Calculated properties

According to r²SCAN+rVV10, Cs2PrNdS4 [P2/m, No. 10] has an electron m* at 2° relative to the a–b plane normal of 0.62 mₑ and an effective mass of electrons in the plane perpendicular to that direction of 0.47 mₑ.
At the r²SCAN+rVV10 level, Na2LiTaSe4 [P-42m, No. 111] shows an in-plane electron effective mass m*ab of 2.6 mₑ and an electron effective mass along c of 1.4 mₑ.
According to r2SCAN, TcAlSi [P4/nmm, No. 129] has an in-plane electron effective mass m*ab of 0.81 mₑ and an electron effective mass along c of 0.44 mₑ.
According to r2SCAN, CdZnPdF6 [P-31c, No. 163] has an in-plane electron effective mass m*ab of 21 mₑ.
At the r2SCAN level, BaMg2H6 [P4/mmm, No. 123] shows an in-plane electron effective mass m*ab of 0.38 mₑ and an electron effective mass along c of 0.49 mₑ.
At the r2SCAN level, SrCu(SeO3)2 [C2/c, No. 15] shows an electron effective mass along [010] of 13 mₑ.
At the r2SCAN level, RbNaSnO3 [C2/c, No. 15] shows an electron m* at 3° relative to the a–b plane normal of 0.36 mₑ, an electron effective mass along [010] of 0.42 mₑ and an electron effective mass at 3° from the a axis of 0.46 mₑ.
At the r2SCAN level, Y2Cr4Ga3N3 [C2/c, No. 15] shows an electron effective mass along c of 0.83 mₑ, a me* (⊥ bc) of 1.6 mₑ and an electron effective mass along [010] of 1.6 mₑ.
According to r²SCAN+rVV10, Cu2Br13 [P-1] has a conduction-band effective mass along the [101] axis of 3.3 mₑ.
At the r²SCAN+U+rVV10 level, FeOF3 [P-1, No. 2] shows an electron effective mass along [010] of 36 mₑ.
According to r²SCAN+rVV10, K2Np2HfSe6 [C2/m] has an electron effective mass along [010] of 0.23 mₑ, an electron effective mass at 6° from the normal to the bc plane of 0.63 mₑ and an electron effective mass at 6° from the c axis of 1.4 mₑ.
At the r2SCAN level, Sr7GeN6 [Pbcn, No. 60] shows an electron effective mass along [010] of 0.30 mₑ, an electron effective mass along c of 0.32 mₑ and a me*[100] of 0.34 mₑ.
According to r²SCAN+rVV10, K4Au6S5 [P-62c, No. 190] has an in-plane electron effective mass m*ab of 0.46 mₑ and an electron effective mass along c of 0.20 mₑ.
According to r²SCAN+rVV10, CsRb2Au3Sb2 [R-3m, No. 166] has an in-plane electron effective mass m*ab of 0.24 mₑ and an electron effective mass along c of 0.65 mₑ.
At the r²SCAN+rVV10 level, C24H28N2O6 [P-1, No. 2] shows an electron effective mass along a direction 15° from [1−10] of 8.2 mₑ, an electron effective mass along a direction 13° from [11−1] of 20 mₑ and an electron effective mass along a direction 27° from [111] of 38 mₑ.
According to r2SCAN, LaAlNpO6 [P-31c] has an in-plane electron effective mass m*ab of 9.0 mₑ and an electron effective mass along c of 33 mₑ.
At the r²SCAN+U level, Cr2PaTiO8 [I-4m2, No. 119] shows an in-plane electron effective mass m*ab of 1.1 mₑ and an electron effective mass along c of 1.8 mₑ.
According to r²SCAN+rVV10, RhTeAt [C2/m, No. 12] has an electron effective mass at 8° from the c axis of 0.16 mₑ, an electron effective mass along [010] of 0.31 mₑ and an electron effective mass at 8° from the normal to the bc plane of 0.46 mₑ.
According to r²SCAN+U, BeCr2PaO6 [P1] has an electron effective mass along a direction 11° from [110] of 12 mₑ, an electron m* at 18° relative to the a–b plane normal of 16 mₑ and an electron effective mass along a direction 14° from [1−10] of 30 mₑ.
According to r²SCAN+U, Mg30FeSnO32 [P4/mmm, No. 123] has an in-plane electron effective mass m*ab of 3.6 mₑ and an electron effective mass along c of 2.4 mₑ.
According to r²SCAN+rVV10, CsHBrF [Pm, No. 6] has an electron effective mass along a direction 21° from [10−1] of 0.36 mₑ, an electron effective mass along [010] of 0.41 mₑ and an electron effective mass along a direction 4° from [101] of 0.42 mₑ.
At the r2SCAN level, Ba2GdBiO6 [C2/m] shows an electron effective mass at 5° from the normal to the bc plane of 0.51 mₑ and an effective mass of electrons in the plane perpendicular to that direction of 0.49 mₑ.
According to r2SCAN, Ti2NiPtGe2 [Pm, No. 6] has an electron effective mass at 2° from the a axis of 0.95 mₑ, an electron effective mass along [010] of 1.4 mₑ and an electron m* at 2° relative to the a–b plane normal of 5.6 mₑ.
According to r2SCAN, RbNaPbO3 [C2/c, No. 15] has an electron effective mass along c of 0.39 mₑ, an electron effective mass along [010] of 0.46 mₑ and a me* (⊥ bc) of 0.48 mₑ.
According to r2SCAN, LiSrB9O15 [R3c, No. 161] has an in-plane electron effective mass m*ab of 0.63 mₑ and an electron effective mass along c of 0.64 mₑ.
At the r2SCAN level, Li2ScSbSe4 [P2/m, No. 10] shows an electron effective mass along [010] of 0.40 mₑ, a conduction-band effective mass along the [101] axis of 1.0 mₑ and a conduction-band effective mass along the [10−1] axis of 10 mₑ.
At the r²SCAN+rVV10 level, CsRbAsH [Cm] shows an electron effective mass along [010] of 0.22 mₑ, an electron effective mass at 9° from the normal to the bc plane of 0.28 mₑ and an electron effective mass at 9° from the c axis of 0.48 mₑ.
According to r²SCAN+U, TlCr(SO4)2 [C2/m] has an electron effective mass along [010] of 4.7 mₑ, an electron effective mass along a direction 10° from [10−1] of 8.7 mₑ and an electron effective mass along a direction 9° from [101] of 41 mₑ.
According to r²SCAN+U+rVV10, NH4V3O7 [P-1, No. 2] has a me* at 5° from the (010) plane normal of 4.2 mₑ and a me*[100] of 5.9 mₑ.
According to r2SCAN, Eu2TmTaO6 [C2/m] has an electron effective mass along [010] of 0.45 mₑ, an electron effective mass at 6° from the c axis of 0.55 mₑ and an electron effective mass at 6° from the normal to the bc plane of 1.1 mₑ.
At the r²SCAN+rVV10 level, Sn(IO3)4 [P-1, No. 2] shows an electron m* at 13° relative to the a–b plane normal of 0.65 mₑ, an electron effective mass along a direction 18° from [110] of 0.97 mₑ and an electron effective mass along a direction 4° from [1−10] of 1.7 mₑ.
According to r2SCAN, BaAl2Si3O4N4 [Cmc2_1, No. 36] has an electron effective mass along [010] of 0.56 mₑ, an electron effective mass along c of 0.61 mₑ and a me*[100] of 0.66 mₑ.